DFT results

Compound	Space group	System	Method	Remark	Result	experiment
tetragonal Al3NbNi2	P4/mmm	neutral missing Al atom (4-fold site), relative to the pure elements, supercell of 24 atoms	MACE-MPA-0 (machine-learned potential)	-	defect formation energy 2.52 eV	-
Nb8Mn3Fe5	Pm-3m	-	HISS	-	net moment 0.55 μB per atom	-
rhombohedral C4MoNbTi6	R3m	Hf-for-Ti substitution (site 1 of 2), 1 out of 12	PBEsol	-	substitution energy 0.14 eV	-
monoclinic As2Nb	C2/m	-	HSE06	doubtful: the cell isn't fully relaxed	calculated gap between filled and empty levels 0.085 eV	-
monoclinic Te12TiZr3	Cm	-	HSE06+D3(BJ)	doubtful: it includes the strain energy of another functional's geometry	energy of formation -0.78 eV per atom	-
tetragonal AsSSc	P4/nmm	neutral missing S atom, relative to the pure elements, supercell of 48 atoms	r2SCAN	doubtful	defect formation energy 3.71 eV	-
orthorhombic CuSc2Y	Cmcm	-	HSE06	-	calculated band gap 0.00 eV	-
Rb2IBrF2	Cmcm	-	PBEsol	-	energy of formation -1.90 eV per atom	-
monoclinic Br6Mg2V	C2/m	sheet, layer count 1	LDA	-	electron affinity 3.61 eV	-
orthorhombic Mo5W7	Cmmm	neutral Mo on the W site (site 2 of 3), 24-atom supercell, Mo-rich conditions	r2SCAN+SOC	doubtful: it includes the strain energy of another functional's geometry	defect formation energy 0.01 eV	-
CaYRhPd	F-43m	neutral Pd vacancy, 32-atom cell, from the pure elements	LDA	doubtful: it includes the strain energy of another functional's geometry	defect formation energy 1.42 eV	-
Ru3Rh4Co7	P3m1	-	PBEsol	-	energy of formation 0.09 eV per atom	-
orthorhombic AsRhS(010)	Pmn21	9.4 Å slab	r2SCAN	doubtful	work function 4.66 eV	-
Fe3PtNi2	Pmma	(100) surface, 3.6 Å film	BEEF-vdW	-	density of states within about 0.2 eV of the Fermi level 0.971 states/eV per atom; spin polarisation near the Fermi level -57.26 %; largest spin moment on one atom 2.983 μB	-
monoclinic AsBa2NZn(010)	P21/m	8.3 Å slab	BEEF-vdW	-	electron affinity 2.54 eV	-
monoclinic CuGaOS(001)	P21/c	8.8 Å slab	HSEsol	-	calculated band gap 2.48 eV	-
MAX-phase AlNTi2	-	-	r2SCAN	-	lattice constant a 2.976 Å; lattice constant c 13.63 Å	a = 2.98, c = 13.61 Å (MAX phase)
tetragonal N2TiV	P4/mmm	-	LDA	-	density of states within about 0.4 eV of the Fermi level 0.622 states/eV per atom; energy of mixing from TiN and VN in the Fm-3m structure 11.11 meV/atom	-
Ba2MgAu6Si	R-3m	(11-20) surface, 13.5 Å film	SG4	-	work function 3.79 eV	-
rhombohedral GaInO2(11-20)	R-3m	9.0 Å slab	HSE06	-	calculated band gap 0.30 eV	-
cubic Cl6NbRb2	Fm-3m	Te-for-Cl substitution, 1 out of 24	HSE06	doubtful: the cells may be in different spin or electronic states, so their differences needn't come from the stated change	density of states within about 0.4 eV of the Fermi level 0.341 states/eV per atom	-
rhombohedral Pt2Sc4Zn	R-3m	-	r2SCAN+SOC	-	density of states within about 0.4 eV of the Fermi level 0.613 states/eV per atom	-
Sb2SSeI2	Pm	sheet, 2 layers	PBEsol+D3(BJ)	-	mean electron mass 0.26 electron masses	-
rhombohedral Al4As4B3P3	R3m	neutral P on the As site (site 4 of 4), 56 atoms per supercell	HSE06	-	calculated widest gap near the Fermi level 1.226 eV; calculated gap between filled and empty levels 1.226 eV	-
monoclinic Ag2MgSSe3Si	Cm	Br-for-Se substitution (site 1 of 2), 1 out of 12	HSE06	-	substitution energy 0.88 eV	-
monoclinic Sc2Se3	C2/c	Ti-for-Sc substitution (site 1 of 2), 1 out of 12	HSE06	-	calculated gap between filled and empty levels 1.394 eV; net spin moment of the cell 1 μB; largest spin moment on one atom 0.875 μB	-
monoclinic CsLiPbSe2(100)	C2/m	7.6 Å slab	HSE03+SOC	-	calculated smallest direct gap 2.021 eV	-
Cu3Au-type Ir3V	-	Pd-for-Ir substitution, 1 out of 24	r2SCAN	-	substitution energy 0.71 eV	-
rhombohedral CdIn4MgO8	R3m	neutral Mg on the In site (6-fold site), 28 atoms per supercell	mTASK	-	net spin moment of the cell 1 μB; largest spin moment on one atom 0.243 μB	-
hexagonal GaRuU(10-10)	P-62m	5.8 Å slab	r2SCAN	-	surface energy 1.60 J/m²	-
rhombohedral Al2CoTi	R-3m	-	PBEsol	-	energy of formation -0.17 eV per atom	-
2H-NbS2	P63/mmc	-	GFN1-xTB (tight binding)	doubtful: it relaxed to a cell whose proportions differ from the given one's by over 8%	density of states within about 0.4 eV of the Fermi level 1.019 states/eV per atom	-